Simulation summary

We ran r2SCAN on Pb2Se4SrTl2 in C2/m, monoclinic and found that its Tl-site bond length averaged over the 14 nearest neighbours is 3.869 angstrom.